Simulation summary

## tetragonal platinum(II) oxide
HSE06, on r²SCAN+rVV10's cells results
change in the HSE06 band gap for 1% of stretch in the plane: 36.6 meV